1. Ir2Ni5Pt7Ag2 [No. 121]: PBEsol+DMFT largest lasting moment of a d shell in the paramagnet 0.270 μB, largest instantaneous moment of a d shell 1.055 μB, mass enhancement of the quasiparticles 1.367
2. RaCdSbF [No. 129], substitutional arsenic on the antimony site, 1 out of 8: PBEsol substitution energy -0.1 eV
3. AuAg3 [C2/m], (010) surface, 5.7 Å film: LDA (remark: doubtful: it includes the strain energy of another functional's geometry) surface energy 1.6 J/m2
4. Mg2SeI2, neutral Mg vacancy in a sheet, 35-atom cell: TASK work function 6.7 eV
5. hexagonal diamond Si (10-11) surface, hydrogen-terminated film, 13.2 Å thick: PET-MAD-S 1.6 (machine-learned potential) surface energy relative to the bulk and H2 molecules 0.388 J/m²
6. YCo9Si2 [No. 141]: PBEsol density of states within about 0.4 eV of the Fermi level 1.205 states/eV per atom, spin polarisation near the Fermi level -39.04 %, largest spin moment on one atom 1.092 μB
7. SrMg2Pt (001) surface [No. 63], 16.2-Å-thick slab: HSE06 work function 3.2 eV
8. ordered PdSe0.5S1.5 [No. 7], sheet, layer count 1: rVV10 calculated smallest direct gap 1.174 eV
9. MgAu8Ga2 [C2/m], (100) surface, 14.2 Å film: HSE06 work function 4.5 eV
10. ordered PtS0.5Se0.75Te0.75 [No. 6], substitutional iodine on the tellurium site (site 2 of 3), 8.33% I-doped: HSE06+D3(BJ) (remark: doubtful: it relaxed to a cell whose proportions differ from the given one's by over 8%) density of states within about 0.4 eV of the Fermi level 0.231 states/eV per atom
11. Hf2NbAl [No. 63]: HSE06 density of states within about 0.2 eV of the Fermi level 0.576 states/eV per atom
12. LuCu2Si2 [No. 139]: HSEsol+SOC calculated band gap 0.0 eV [observed: band gap 0 eV (a metal, no gap)]
13. EuVO4 (001) surface [No. 88], 8.5-Å-thick slab: PBEsol mean distance to the nearest neighbour 1.817 Å, distance between the film's outermost nuclei 7.430 Å, shortest distance between two atoms 1.682 Å
14. Ru4FeAl3 [P4/mmm], Co substituting for Fe, 1 in 4: HSE06 density of states within about 0.4 eV of the Fermi level 0.465 states/eV per atom, spin polarisation near the Fermi level -4.99 %, net spin moment of the cell 4.135 μB, largest spin moment on one atom 3.311 μB
15. CoTi2Si2 [No. 127]: LDA (remark: doubtful: it includes the strain energy of another functional's geometry) formation energy -0.8 eV/atom
16. Pt5AlSi [No. 123], substitutional gallium on the aluminum site, 1 out of 4: HSE06 density of states within about 0.4 eV of the Fermi level 0.330 states/eV per atom